DFT results

r2SCAN+rVV10 run on hydrogenated amorphous silicon nitride (SiN:H) with 20% H (modelled as Si44N62H26), one NO molecule, at one cell's bottleneck, centred 1.28 Å from the nearest atom of the undisturbed glass, closest contact O to H 2.04 Å, at the transition state (remark: the glass is a bond-switching model; the search can miss sites where the gas takes an electron or reacts; for the intact gas, which may also react with the glass; the gas reacts beyond the saddle) finished: harmonic wavenumber of the guest with the glass held still (highest mode) = 1690 cm-1, harmonic wavenumber of the guest with the glass held still (2nd highest mode) = 410 cm-1, harmonic wavenumber of the guest with the glass held still (3rd highest mode) = 330 cm-1, harmonic wavenumber of the guest with the glass held still (4th highest mode) = 290 cm-1, harmonic wavenumber of the guest with the glass held still (5th highest mode) = 230 cm-1
r2SCAN+rVV10 run on hydrogen-free a-SiOC containing 9 at.% carbon (Si₄₂C₁₀O₆₄ cell), one CO2 molecule, energetically preferred site in one glass model, centered 2.9 Å from the nearest atom of the unperturbed network, closest approach C–O at 2.88 Å, guest at rest (remark: the glass is a bond-switching model; for the intact gas, which may also react with the glass) finished: harmonic wavenumber of the guest with the glass held still (7th highest mode) = 70 cm-1, harmonic wavenumber of the guest with the glass held still (8th highest mode) = 60 cm-1, harmonic wavenumber of the guest with the glass held still (9th highest mode) = 50 cm-1